Calculated properties

When tetragonal Cd$_6$Cs$_2$S$_7$ [P4$_2$nm, #102] is calculated with r²SCAN+rVV10, the shear modulus is 13 GPa and the Young's modulus is 36 GPa.